DFT results

## amorphous phase of GeSe2, reaction Ge-Se + H2S → Ge-SH + H-Se of one molecule with one Ge-Se bond, post-reaction structure for one scissile bond (2.44 Å, chosen for a low TS), attacked Ge center bound to 2 Se, leaving-group Se to 2 Ge at 94° to the scissile bond
r2SCAN+rVV10 results
remark: a learned potential made the glass; the attacked bond doesn't fully break
internuclear distance r between the attacked germanium and the leaving selenium: 2.65 Å
r(Ge_attacked–S_molecule): 2.29 Å
distance between the attacking molecule's sulfur and the transferring hydrogen: 2.91 Å
Se(leaving)–H(transferred) distance: 1.48 Å